Simulation summary

compound; symmetry; system; functional; remark; result
monoclinic O2Zr; -; Si_Zr–Va_O center, net charge +2, at one O lattice position having 4 Zr atoms 2.15 to 2.27 Å away and another having 3 Zr atoms 2.05 to 2.16 Å away; r2SCAN; such values missed their lab check; "ΔEB(O 1s) w.r.t. perfect bulk (initial-state approx., 1 atom, 0.4 Å from defect center) 0.93 eV; ΔEB(O 1s) w.r.t. perfect bulk (initial-state approx., 1 atom, 2.3 Å from defect center) 0.61 eV; ΔEB(O 1s) w.r.t. perfect bulk (initial-state approx., 1 atom, 2.5 Å from defect center) 0.78 eV; ΔEB(O 1s) w.r.t. perfect bulk (initial-state approx., 1 atom, 2.6 Å from defect center) -0.20 eV; ΔEB(O 1s) w.r.t. perfect bulk (initial-state approx., 1 atom, 2.7 Å from defect center) 0.54 eV; ΔEB(O 1s) w.r.t. perfect bulk (initial-state approx., 1 atom, 3.0 Å from defect center) -0.15 eV"
GaInO4Zn; P2/m, no. 10; Mg_Zn–Sn_Ga center, +1 charge state, Ga and Zn arranged in ordered rows; r2SCAN; such values missed their lab check; initial-state chemical shift of the oxygen 1s binding energy, referenced to the perfect lattice, for the atom with the higher value of 2 distinct kinds lying 3.5 Å from the centre of the defect 0.75 eV
alpha-Al2O3; -; Au_Al, defect charge of +2; r2SCAN; such values missed their lab check; "O 1s BE(defective) − BE(pristine), initial state only, 3-atom mean for the lower-valued of 2 kinds of site at 2.0 Å from the defect centre 2.30 eV; initial-state O 1s core-level binding energy shift relative to the pristine crystal, averaged over 3 atoms at 2.0 Å from the defect center (higher value of 2 inequivalent site types at that distance) 2.61 eV; initial-state O 1s core-level shift (CLS) in binding energy vs. pristine bulk, mean over 3 atoms 3.2 Å from the defect centre 0.79 eV"
OZn; -; N_O–S_O center, defect charge of -1; r2SCAN; such values missed their lab check; "initial-state O 1s core-level shift (CLS) in binding energy vs. pristine bulk, mean over 2 atoms 2.9 Å from the defect centre -0.51 eV; ΔEB(O 1s) w.r.t. perfect bulk (initial-state approx., 1 atom, 3.6 Å from defect center) -0.48 eV; initial-state O 1s core-level shift (CLS) in binding energy vs. pristine bulk, mean over 4 atoms 4.3 Å from the defect centre -0.47 eV; ΔEB(O 1s) w.r.t. perfect bulk (initial-state approx., 1 atom, 4.9 Å from defect center) -0.46 eV"
ordered Hf0.5Zr0.5O2; Pc, no. 7; Pt_Hf, ferroelectric orthorhombic phase with alternating (001) planes of Hf and Zr, q = 0; r2SCAN; such values missed their lab check; "initial-state ΔBE(O 1s) w.r.t. perfect crystal (one atom at r = 2.0 Å from defect center, 3rd highest value of 3 site types at this r) 0.72 eV; O 1s BE(defective) − BE(pristine), initial state only, single atom, 2nd highest value of 3 kinds of site at 2.0 Å from the defect centre 0.81 eV; oxygen 1s initial-state core-level shift (CLS) in binding energy with respect to the pristine crystal, for the one atom with the highest value among 3 inequivalent types 2.0 Å from the center of the defect 0.91 eV; oxygen 1s initial-state core-level shift (CLS) in binding energy with respect to the pristine crystal, for the one atom with the lower value among 2 inequivalent types 2.1 Å from the center of the defect 0.33 eV; initial-state O 1s core-level binding energy shift relative to the pristine crystal, averaged over 2 atoms at 2.1 Å from the defect center (higher value of 2 inequivalent site types at that distance) 0.41 eV; ΔEB(O 1s) w.r.t. perfect bulk (initial-state approx., 1 atom, 2.9 Å from defect center) -0.59 eV"
baddeleyite-type HfO2; -; S_O–H_i center, q = -1, 3-fold coordinated O site, host O–Hf bond lengths 2.04–2.14 Å; r2SCAN; such values missed their lab check; "ΔEB(O 1s) w.r.t. perfect bulk (initial-state approx., 1 atom, 3.6 Å from defect center) -0.38 eV; ΔEB(O 1s) w.r.t. perfect bulk (initial-state approx., 1 atom, 3.7 Å from defect center) -0.11 eV; ΔEB(O 1s) w.r.t. perfect bulk (initial-state approx., 1 atom, 3.8 Å from defect center) -0.34 eV; ΔEB(O 1s) w.r.t. perfect bulk (initial-state approx., 1 atom, 5.3 Å from defect center) -0.32 eV"
α-quartz SiO2; P3221; Hf on Si's site next to interstitial F, charge -1; r2SCAN; such values missed their lab check; "oxygen 1s initial-state core-level shift (CLS) in binding energy with respect to the pristine crystal, for the one atom with the lower value among 2 inequivalent types 2.1 Å from the center of the defect -2.04 eV; initial-state chemical shift of the oxygen 1s binding energy, referenced to the perfect lattice, for the atom with the higher value of 2 distinct kinds lying 2.1 Å from the centre of the defect -1.94 eV; ΔEB(O 1s) w.r.t. perfect bulk (initial-state approx., 1 atom, 2.4 Å from defect center) -1.39 eV; ΔEB(Si 2p) w.r.t. perfect bulk (initial-state approx., 1 atom, 2.8 Å from defect center) -1.20 eV; oxygen 1s initial-state core-level shift (CLS) in binding energy with respect to the pristine crystal, for the one atom with the lower value among 2 inequivalent types 3.0 Å from the center of the defect -1.96 eV; initial-state chemical shift of the oxygen 1s binding energy, referenced to the perfect lattice, for the atom with the higher value of 2 distinct kinds lying 3.0 Å from the centre of the defect -1.01 eV"
monoclinic Ga2O3; -; C_i, defect charge of +2; r2SCAN; such values missed their lab check; "oxygen 1s initial-state core-level shift (CLS) in binding energy with respect to the pristine crystal, for the one atom with the lower value among 2 inequivalent types 1.3 Å from the center of the defect 2.50 eV; initial-state chemical shift of the oxygen 1s binding energy, referenced to the perfect lattice, for the atom with the higher value of 2 distinct kinds lying 1.3 Å from the centre of the defect 3.04 eV; oxygen 1s initial-state core-level shift (CLS) in binding energy with respect to the pristine crystal, for the one atom with the lower value among 2 inequivalent types 2.6 Å from the center of the defect 0.65 eV; initial-state chemical shift of the oxygen 1s binding energy, referenced to the perfect lattice, for the atom with the higher value of 2 distinct kinds lying 2.6 Å from the centre of the defect 0.78 eV; ΔEB(O 1s) w.r.t. perfect bulk (initial-state approx., 1 atom, 2.8 Å from defect center) 0.64 eV; ΔEB(O 1s) w.r.t. perfect bulk (initial-state approx., 1 atom, 2.9 Å from defect center) 0.65 eV"
bixbyite In2O3; Ia-3, no. 206; Ni_In, charge q = +1, host site In (CN 6, d(In–O) = 2.18 Å); r2SCAN; such values missed their lab check; "initial-state O 1s core-level shift (CLS) in binding energy vs. pristine bulk, mean over 6 atoms 1.9 Å from the defect centre 0.81 eV; initial-state O 1s core-level shift (CLS) in binding energy vs. pristine bulk, mean over 2 atoms 4.1 Å from the defect centre 0.42 eV"